Computed values

| compound | space group | system | method | result | experimental value |
|---|---|---|---|---|---|
| Ba2TiPbO6 | Fm-3m | Ni substituting for Pb, 1 in 4 | DFT-PBEsol | unit-cell edge length a 8.203 angstrom; average nearest-neighbor distance at the 6-coordinate dopant site 1.947 angstrom; volume change per atom -1.951 % | - |
| body-centered cubic Nb | - | Pb_Nb, site fraction 1/32 | DFT-PBE | unit-cell edge length a 3.317 angstrom; average nearest-neighbor distance at the 8-coordinate dopant site 2.956 angstrom; volume change per atom 0.882 % | - |
| Zn2SeS | P3m1, #156 | Mg_Zn (next to 3 S and 1 Se), site fraction 1/16 | DFT (r2SCAN) | unit-cell edge length a 3.917 angstrom; length of lattice vector c 12.85 angstrom; average nearest-neighbor distance at the 4-coordinate dopant site 2.470 angstrom; volume change per atom 0.961 % | - |
| Co2Hf | Fd-3m, #227 | - | DFT-PBEsol | unit-cell edge length a 6.757 angstrom | a = 6.908 Å (MgCu2 type) |